DFT results

## W2Sb2O11 (space group R32)
r2SCAN+D4 results
volumetric mass density: 5.99 g/cm³
energy relative to the most stable decomposition products: 70 meV per atom